We ran r²SCAN and HSE06 on tetragonal MnO2Se2Y2 [P-4m2, No. 115] and found that its strongest infrared line is 381 cm-1, its strongest infrared line's intensity is 2640 km/mol, its total infrared intensity is 4779 km/mol and its highest polar longitudinal frequency is 592 cm-1.
We ran r²SCAN+SOC on holes in trigonal N2SrZn2 [P-3m1, No. 164] (remark: The undoped crystal's own electrons and holes change the coefficient by 10 μV/K or more up to 10¹⁸ per cm³ at 900 K, and the second set's often at heavier doping and lower temperature too. Those values hang on the gap, and on giving electrons and holes the same relaxation time. r2SCAN usually makes a gap too narrow. HSE06 gives these bands a gap of 1.65 eV) and found that its highest power factor over relaxation time (with a coefficient of at least 100 microvolt per K, 300 K) is 10 ×10¹⁰ W/(m K² s).
We ran r²SCAN+rVV10 on orthorhombic ClErS [Pmmn, No. 59] and found that its rms displacement along one axis at 298 K (Er) is 0.101 Å, its rms displacement along one axis at 298 K (S) is 0.101 Å and its rms displacement along one axis at 298 K (Cl) is 0.137 Å.
When orthorhombic AlSe6Y3 [Cmc2_1, No. 36] is calculated with r²SCAN+rVV10 and r²SCAN, the strongest Raman line is 176 cm-1, the strongest Raman line percent of area is 11, the strongest Raman line efficiency is 250 ×10⁻⁹ per cm per sr, the total Raman efficiency is 2300 ×10⁻⁹ per cm per sr and the mean electronic permittivity is 6.64.